First-principles data

coherent epitaxial Ir film on Mo(100) by rev-vdW-DF2 (remark: the same calculation in r2SCAN+rVV10 missed its lab check on wetting) -> energy per atom to add monolayer 1 from the unstrained bulk metal (negative if it wets) -0.52 eV, energy per atom to add monolayer 2 from the unstrained bulk metal 0.79 eV, energy per atom to add monolayer 3 from the unstrained bulk metal 0.59 eV, change in surface energy from the first monolayer, against the bulk metal -0.85 J/m², binding energy per atom of the first monolayer against free atoms (positive if bound) 8.23 eV, energy per atom to bury the first monolayer under the substrate's top layer 0.79 eV
coherent epitaxial Cu film on Rh(100) by RPBE (remark: the same calculation in r2SCAN+rVV10 missed its lab check on wetting) -> energy per atom to add monolayer 1 from the unstrained bulk metal (negative if it wets) -0.32 eV, energy per atom to add monolayer 2 from the unstrained bulk metal 0.01 eV, energy per atom to add monolayer 3 from the unstrained bulk metal 0.00 eV, change in surface energy from the first monolayer, against the bulk metal -0.69 J/m², binding energy per atom of the first monolayer against free atoms (positive if bound) 3.36 eV, energy per atom to bury the first monolayer under the substrate's top layer 0.58 eV
coherently strained Re film on bare TaC(100) by rev-vdW-DF2 (remark: the same calculation in r2SCAN+rVV10 missed its lab check on wetting) -> energy per atom to add monolayer 1 from the unstrained bulk metal (negative if it wets) 1.80 eV, energy per atom to add monolayer 2 from the unstrained bulk metal -0.49 eV, energy per atom to add monolayer 3 from the unstrained bulk metal 0.38 eV, change in surface energy from the first monolayer, against the bulk metal 2.90 J/m², binding energy per atom of the first monolayer against free atoms (positive if bound) 6.29 eV
pseudomorphic Al on Nb(110) by rev-vdW-DF2 (remark: the same calculation in r2SCAN+rVV10 missed its lab check on wetting) -> energy per atom to add monolayer 1 from the unstrained bulk metal (negative if it wets) -0.72 eV, energy per atom to add monolayer 2 from the unstrained bulk metal -0.08 eV, energy per atom to add monolayer 3 from the unstrained bulk metal 0.03 eV, change in surface energy from the first monolayer, against the bulk metal -1.50 J/m², binding energy per atom of the first monolayer against free atoms (positive if bound) 4.07 eV, energy per atom to bury the first monolayer under the substrate's top layer 0.56 eV